Simulation summary

According to r2SCAN+rVV10, Ga2V4O9 (P-3c1, trigonal) has a mass density of 5.47 g/cm³, an energy above the lowest-energy combination of other phases of 36 meV per atom and an E_coh of 5.91 eV atom⁻¹.
At the r2SCAN+rVV10 level, Sr9Sn3O2 (P-3m1) shows a bulk modulus B0 of 40 GPa.
At the DFT (r2SCAN) level, SrGaP(011) (Pnma, orthorhombic) shows a vacuum work function of 2.24 eV.
According to DFT (r2SCAN), NbCoRu(112) (I4mm, tetragonal) has a γ_surf of 2.62 J m-2.